According to r²SCAN+SOC, mobile electrons in monoclinic ZrTiSe₄ [#10] (remark: The undoped crystal's own electrons and holes change the coefficient by 10 μV/K or more up to 10²⁰ per cm³ at 300 K, up to 10²⁰ at 600 K and up to 10²¹ at 900 K, and the second set's often at heavier doping and lower temperature too. Those values, of which some even have their sign reversed, hang on the overlap, and on giving electrons and holes the same relaxation time. r2SCAN can close a real gap. HSE06 gives these bands a gap of 0.23 eV) has a maximum PF/τ at 300 K with a Seebeck coefficient of at least 100 μV/K in magnitude of 15 ×10¹⁰ W/(m K² s).
At the r²SCAN level, cubic La₆Sb₄O₁₂Se₃ [#227] shows a F_vib(50 K) of 47 meV atom⁻¹, a F_vib(100 K) of 43 meV atom⁻¹, a F_vib(200 K) of 27 meV atom⁻¹, a F_vib(298 K) of 2 meV atom⁻¹, a F_vib(600 K) of -114 meV atom⁻¹ and a F_vib(1000 K) of -326 meV atom⁻¹.
At the HSE06+SOC level, mobile electrons in cubic Li₂CdSn [#216] shows a thermopower at 600 K for a doping level of 1e+18 cm⁻³ of 31 μV K⁻¹, a thermopower at 600 K for a doping level of 1e+19 cm⁻³ of 28 μV K⁻¹, a thermopower at 600 K for a doping level of 1e+20 cm⁻³ of -2 μV K⁻¹ and a thermopower at 600 K for a doping level of 1e+21 cm⁻³ of -93 μV K⁻¹.
According to r²SCAN, monoclinic NaEr(PO₄)F [#12] has a pressure dependence ∂νi/∂P of the highest-frequency vibration of 5.5 cm-1/GPa, a −d ln ω_max/d ln V of 0.62, a min. Grüneisen γ (modes ≥ 50 cm-1) of -1.1 and an elastic bulk modulus of 122 GPa.